Calculations on GaInLu2O6 (space group P-3m1) (in the unit cell of Sc2InGaO6) with mBJ yield a hole mass (harmonic mean over directions) of 1.624 m_e. With BLYP, we obtain for Hf3Zr3N8 (space group R-3m) a hole mass (harmonic mean over directions) of 0.652 m_e. With WC, we obtain for MgCd2F6 (space group P-3m1) (remark: doubtful) a hole mass (harmonic mean over directions) of 8.598 m_e. With PBEsol, we obtain for Zn3S2Se (space group Cm) (-2.4% axial strain along [100] at fixed cross-section) a hole mass (harmonic mean over directions) of 0.366 m_e, an energy relative to the unstrained cell of 5.019 meV/atom and a uniaxial stress, positive in tension of -3.120 GPa. Calculations on HfTi2Sr3O9 (space group P4/mmm) ((001)-plane biaxial strain: +2.25%) with PBE (remark: doubtful) yield a hole mass (harmonic mean over directions) of 1.305 m_e and an energy relative to the unstrained cell of 13.29 meV/atom. Calculations on AlGa2ScO6 (space group R3) ((0001)-plane biaxial strain: -1.5%) with MS2 (remark: doubtful) yield a hole mass (harmonic mean over directions) of 2.017 m_e. Calculations on SnHf2Ba3O9 (space group P4/mmm) with vdW-DF2 (remark: doubtful) yield a hole mass (harmonic mean over directions) of 1.488 m_e. Calculations on scheelite-type silver pertechnetate ([001] axis strained uniaxially by +3%) with PBE (remark: doubtful) yield a hole mass (harmonic mean over directions) of 2.289 m_e. With PBEsol, we obtain for Sr2HfZrO6 (space group Pmm2) (remark: doubtful) a hole mass (harmonic mean over directions) of 1.370 m_e. With PBEsol+U, we obtain for Pb2TiSnO6 (space group R3m) a hole mass (harmonic mean over directions) of 0.831 m_e. With PBEsol, we obtain for ScAgSSe (space group Cc) (remark: doubtful) a hole mass (harmonic mean over directions) of 1.113 m_e. Experimentally, unstrained GaP (F-43m) has a hole mass of 0.6 m_e (single value). With PBEsol+D3, we obtain for zinc-blende GaP (space group F-43m) (-1.2% biaxial strain in the (001) plane) a hole mass (harmonic mean over directions) of 0.197 m_e. With rSCAN, we obtain for Ga4Al3As7 (space group R3m) a hole mass (harmonic mean over directions) of 0.172 m_e. Calculations on Zn2Pb3S3Se2 (space group Cm) with PBEsol yield a hole mass (harmonic mean over directions) of 0.659 m_e. With rev-vdW-DF2, we obtain for Al2PCl (space group P3m1) a hole mass (harmonic mean over directions) of 1.345 m_e. With LDA, we obtain for Al6GaN7 (space group R3m) ((0001)-plane biaxial strain: -3%) a hole mass (harmonic mean over directions) of 0.714 m_e.